Computed values

[HSE06+D3] AsOF (space group Cc, #9): shortest bond length from F to its first coordination sphere = 1.779 Å, largest F–ligand distance in the first coordination shell = 1.779 Å